Computed values

| Compound | Theory | C-H bond length in the transition state (breaking bond) [angstrom] | Modulus of the imaginary harmonic frequency of the transition structure on a rigid slab [1/cm] | net Bader charge of the adsorbate at the transition state [e] | ZPE correction to the forward barrier [eV] |
|---|---|---|---|---|---|
| CHOH* dissociation to COH* and H* on C54-phase TiSi$_{2}$(131) with mixed Si/Ti termination (indexed with a < b < c) | rev-vdW-DF2 | 1.65 | 1064 | -1.46 | -0.13 |
| the reaction CH2CHCCH* → CHCHCCH* + H* on Mo/Si-terminated tetragonal MoSi2(110) | rev-vdW-DF2 | 1.68 | 812 | -2.38 | -0.19 |